Within HSE06+D3(BJ), NbPtS2Se2 (space group Cm) is found to have a density of states within about 0.2 eV of the Fermi level of 0.370 states/eV per atom. orthorhombic SnGe3S4 (space group No. 47) was studied in MS2, where its density of states within about 0.2 eV of the Fermi level equals 0.021 states/eV per atom. Within DFT-PBEsol, tetragonal CrPd5Cu2 (space group No. 139) (remark: not the ground state) is found to have a density of states within about 0.2 eV of the Fermi level of 1.018 states/eV per atom, a spin polarisation near the Fermi level of 41.52 %, a shear modulus (Hill average) of 68.95 GPa, a Young's modulus (Hill average) of 184.3 GPa, an elastic constant C11 of 258.0 GPa and an elastic constant C12 of 142.0 GPa. Within r2SCAN+rVV10, monoclinic CuSiS2Se (space group No. 12) (ε_biax = +3.6% in the (001) plane) is found to have a density of states within about 0.2 eV of the Fermi level of 0.639 states/eV per atom. Cu2HgPbSe2Te2 (space group C2) (-2% uniaxial strain along [001]) was studied in DFT-PBEsol, where its density of states within about 0.2 eV of the Fermi level equals 0.272 states/eV per atom, its energy relative to the unstrained cell equals 0.962 meV/atom and its uniaxial stress, positive in tension equals -0.530 GPa. orthorhombic Co6Ag2FeNi (space group No. 38) was studied in DFT-PBEsol, where its density of states within about 0.2 eV of the Fermi level equals 0.897 states/eV per atom, its spin polarisation near the Fermi level equals -64.21 % and its largest spin moment on one atom equals 2.728 μB. Within DFT-PBEsol, Ta4Mo (space group I4/m) is found to have a density of states within about 0.2 eV of the Fermi level of 1.052 states/eV per atom. Within hybrid DFT (HSE06), In3NSb2 (space group Cm) (remark: doubtful: the cells may differ in a second way, such as a distortion that only some of them made, so their differences needn't come from the stated change) is found to have a density of states within about 0.2 eV of the Fermi level of 0.287 states/eV per atom.